First-principles data

| Compound | System | Theory | Remark | Result |
|---|---|---|---|---|
| 4H-silicon carbide | Ta_Si defect, ground-state structure at each charge state q | DD-r2SCAN | not checked against measurements | charge-state transition level (1−/0) referenced to the VBM 3.26 eV; pressure coefficient of ε(0/-1) − EV 6 meV/GPa; pressure derivative of the (0/-1) level depth below the conduction-band minimum -3 meV/GPa |
| gas-phase dissociative ionization e⁻ + ZrF4(SMe2) → ZrF3(SMe2)⁺ + F + 2 e⁻ | - | ωB97M-V//ωB97X-D3(BJ) | not checked against measurements | 0 K thermochemical threshold energy 12.58 eV |
| the reaction Ni(CH3CH(CH3)NCHCHNC(CH3)CH3)* → Ni* + CH3CH(CH3)NCHCHNC(CH3)CH3* on Ni/Si-terminated NiSi(111) | - | rev-vdW-DF2 | this method missed its lab check; the saddle has no imaginary mode on a rigid slab; the barrier may be far too high, as the path may not begin at the reactant's lowest pose | activation barrier relative to the adsorbed reactant 0.72 eV |
| Ru(0001), with a quarter layer of O in hcp hollows (2×2) | adsorbed product of the step MoO2Cl2 → MoO2Cl* + Cl*, coverage 0.99 per nm² | r2SCAN on r2SCAN+rVV10 geometries | the product may have lower forms | surface work function in the presence of the adsorbate 5.61 eV |
| dissociation of adsorbed AlBrI into AlI* and Br* on Al-terminated Al3Ta(110) | - | r2SCAN+rVV10//rev-vdW-DF2 | the same calculation in rev-vdW-DF2 missed its lab check; the top lies below the separated reactants or products | activation barrier relative to the adsorbed reactant 0.53 eV |
| O vacancy near the o-Hf0.5Zr0.5O2(100)/a-SiO2 interface | 1.8 Å into the orthorhombic Hf0.5Zr0.5O2 from interface 1, total charge 0, reaction: the O vacancy + H2 → 2 H on its cations | HISS | one path at one site in one model; an end point may not be fully relaxed; the path dips below its end; not checked against measurements | formation energy of the final state from the neutral site and gas-phase H2 -1.13 eV |
| gas-phase dissociation CuCp(OH)⁻ (rearranged) → Cu(OH)⁻ + Cp | - | ωB97M-V//ωB97X-D3(BJ) | not checked against measurements; the double hybrid and the other functionals disagree | reaction energy for dissociation at 0 K 3.44 eV |
| gas-phase dissociative electron attachment e⁻ + ReO3Me → ReO3⁻ + CH3 | - | B2GP-PLYP-D3(BJ)//ωB97X-D3(BJ) | not checked against measurements | 0 K thermochemical threshold energy 0.16 eV |